Calculated properties

At the r2SCAN+rVV10 level, Ba$_{2}$Mn$_{3}$As$_{3}$F (space group P4/nmm) shows a volume of 22.3 Å^3/atom. At the an optimally tuned hybrid level, H4Si6CO12 (space group R-3m) shows a calculated electronic band gap of 10.49 eV. According to r2SCAN meta-GGA, TiMnAs (space group P4/nmm) has a maximum magnetic moment on an individual atom of 2.49 μ_B, a saturation magnetization of 0.51 T, an abs((N_↑ − N_↓)/(N_↑ + N_↓)) at E$_{F}$ of 34 % and an energetic preference for ferromagnetism over the lowest-lying alternative ordering of 42.6 meV per magnetic atom. According to r2SCAN meta-GGA, EuYbPCl (space group R3m) (remark: the magnetic order is undecided) has a magnetization M of 1.74 μB per atom. According to r2SCAN+rVV10, Pb$_{2}$BiTe$_{4}$ (space group R$\bar{3}$m) has a volume of 35.3 Å^3/atom. According to r2SCAN meta-GGA, LiWO$_{2}$ (space group P$\bar{1}$) has a volume of 9.3 Å^3/atom. According to DFT (HSE06), NaLi$_{2}$MoF$_{6}$ (space group R3) (start: HSE06) has a bandgap of the HSE06 calculation used as input to G0W0 of 4.60 eV. According to r2SCAN meta-GGA, TlOs$_{2}$O$_{4}$(PO$_{4}$) (space group P1) has a formation energy of -1.45 eV per atom. According to r2SCAN meta-GGA, Lu$_{2}$ThS$_{4}$ (space group P2/m) has an incompressibility of 77 GPa. At the r2SCAN meta-GGA level, Ca$_{3}$Ga$_{2}$Sn$_{2}$ (space group Immm) shows a magnetization M of 0.00 μB per atom. According to r2SCAN meta-GGA, TiCrIr2B2 (space group P-62m) has a magnetization M of 0.11 μB per atom. Experimentally, TiCrIr2B2 (phase not stated) has a saturation moment per atom of 0.0083 μB (2 K, at 5 T). At the r2SCAN meta-GGA level, Hf$_{3}$Zr$_{2}$SnSb$_{3}$ (space group Cmcm) shows a magnetization M of 0.00 μB per atom.